DFT results

compound  space group  system  theory  remark  result
HfZr2TiSi4  Pm, No. 6  zirconium-site manganese (site 1 of 2), 1 out of 8  PBE  -  length of lattice vector a 5.215 Å; cell length b 3.749 Å; lattice parameter c 6.836 Å; average distance from the dopant site to its 7 nearest neighbors 2.644 Å; relative variation of the volume per atom -1.468 %
cubic barium fluoride  -  barium-site lanthanum, 1 out of 8  PET-OMat-S (machine-learned potential)  -  substitution energy E_sub 0.9 eV
TaNbN2  Cmc21  Hf substituting for Ta, 1 in 8  vdW-DF-cx  doubtful: it includes the strain energy of another functional's geometry  substitution energy E_sub -0.4 eV
half-Heusler TaRuSb  -  neutral ruthenium-on-antimony antisite, 24-atom supercell  r2SCAN  -  mean outward displacement of first-shell atoms from the defect site -0.062 Å; largest displacement magnitude among host-lattice atoms 0.062 Å
In2BP2As  I-4m2, No. 119  (1 0 0) slab, 3.8 Å thin film  r2SCAN  doubtful: it includes the strain energy of another functional's geometry  surface energy σ 0.4 J/m²
W4Mo  Fmmm, No. 69  (0 1 0) slab, 9.0 Å thin film  revPBE  -  work function Φ 4.4 eV
Cd2HgS3  P3m1  -  PBE  -  E_form -0.5 eV atom⁻¹
SnGeO4  Cmmm, No. 65  (0 1 0) slab, 10.0 Å thin film  PBE  -  surface energy σ 1.0 J/m²